V4CrRu5 (P4/mmm) | r2SCAN meta-GGA | states at the Fermi level: 0.82 per eV per atom
TiNiSn (Pnma) | r2SCAN meta-GGA | energy of formation: -0.35 eV/atom
Ba4AuO (I4_1/a) | r2SCAN meta-GGA | field gradient Vzz (Ba): -16.8 ×10²¹ V/m² | field gradient's asymmetry (Ba): 0.65 | quadrupole coupling size (Ba): 95.6 MHz | highest NQR line (Ba): 51.1 MHz | field gradient Vzz (O): 0.53 ×10²¹ V/m² | field gradient's asymmetry (O): 0.00
K3NaTh2Te6 (C2/m) | r2SCAN+rVV10 | mean Bader basin volume (K): 22.7 Å³ | mean Bader basin volume (Na): 10.5 Å³ | mean Bader basin volume (Th): 24.5 Å³ | mean Bader basin volume (Te): 53.3 Å³
Li5PSe4F2 (Amm2) | r2SCAN meta-GGA | energy of formation: -1.59 eV/atom
Y2Ni2Al (Cmmm) | r2SCAN meta-GGA | field gradient Vzz (Al): -2.62 ×10²¹ V/m² | field gradient's asymmetry (Al): 0.18 | quadrupole coupling size (Al): 9.27 MHz | highest NQR line (Al): 2.76 MHz
LaY3V4O16 (C222) | r2SCAN meta-GGA | electrons per atom (filled shells, V 3d): 2.9 | band centre from the valence band top (filled shells, V 3d): -2.95 eV | electrons per atom (filled shells, O 2p): 4.8 | band centre from the valence band top (filled shells, O 2p): -1.88 eV
YbCu2Mo3O12 (P21/m) | r2SCAN+U | states at the Fermi level per eV per atom of its element (Yb 5d): 0.026 | states at the Fermi level per eV per atom of its element (Yb 4f): 3.42 | states at the Fermi level per eV per atom of its element (Cu 3d): 1.04 | states at the Fermi level per eV per atom of its element (Mo 4d): 0.15 | states at the Fermi level per eV per atom of its element (O 2p): 0.046
V4O9 (Cmmm) | r2SCAN+U | mean electron mass: 1.20 m_e
Cs2WBr4F2 (C2/m) | r2SCAN+U+rVV10 | field gradient Vzz (Cs): 5.13 ×10²¹ V/m² | field gradient's asymmetry (Cs): 0.80 | quadrupole coupling size (Cs): 0.425 MHz | highest NQR line (Cs): 0.085 MHz | field gradient Vzz (W): 37.3 ×10²¹ V/m² | field gradient's asymmetry (W): 0.10
Ba3La2Ti2Nb2O15 (P-3m1) | r2SCAN + SOC | r2SCAN gap with the coupling: 2.94 eV
L12 PuPt3 | r2SCAN meta-GGA | interband ε2 (3 eV): 28 | interband ε2 (5 eV): 12
Sr3Zn2Ge2 (C2/m) | r2SCAN meta-GGA | nearest neighbours (Zn–Ge): 2.57 Å | nearest neighbours (Sr–Zn): 3.17 Å
CaCu4In (F-43m) | r2SCAN meta-GGA | shear modulus: 41.7 GPa | Young's modulus: 110 GPa | Poisson ratio: 0.31 | density: 7.32 g/cm³ | hydrostatic bulk modulus: 97.6 GPa | universal anisotropy index: 0.28
LiThBr5 (C2/c) | r2SCAN+rVV10 | electron density of states mass: 25 m_e | effective density of conduction states at 300 K: 3.1e+21 per cm³ | distance to the next conduction band: 0.00 eV | hole mass: 6.2 m_e | hole density of states mass: 12 m_e | effective density of valence states at 300 K: 9.9e+20 per cm³
ordered SnSe0.25S0.75 (Pm) | r2SCAN+rVV10 | hole mass (along b): 0.28 m_e | hole mass (along a): 0.64 m_e | hole mass (along c): 29 m_e